Computed values

Crystal  Symmetry  Method  Result
SrY2Si3O10  P21/m, monoclinic  DFT (r2SCAN)  elastic constant C44 30.3 GPa; elastic constant C55 55.6 GPa; elastic constant C66 19.8 GPa; elastic constant C15 8.0 GPa; elastic constant C25 21.9 GPa; elastic constant C35 -12.6 GPa
Sr3Ca3Ru4O14  P1  DFT (r2SCAN)  elastic constant C44 66.6 GPa; elastic constant C55 69.4 GPa; elastic constant C66 92.8 GPa; elastic constant C14 0.4 GPa; elastic constant C15 2.7 GPa; elastic constant C16 0.6 GPa
La6Co2N  C2/m  r2SCAN+rVV10  elastic constant C11 31.4 GPa; elastic constant C12 21.9 GPa; elastic constant C13 27.8 GPa; elastic constant C22 43.2 GPa; elastic constant C23 19.1 GPa; elastic constant C33 59.3 GPa
Mg5Pt4Ag  P4/mmm, tetragonal  DFT (r2SCAN)  elastic constant C11 196 GPa; elastic constant C12 64.0 GPa; elastic constant C13 96.8 GPa; elastic constant C33 127 GPa; elastic constant C44 75.0 GPa; elastic constant C66 58.4 GPa